First-principles data

When Bi3 Pd3 Y1 (space group P63/mmc) is calculated with r2SCAN+rVV10, the net magnetic moment is 0.0 μB per atom.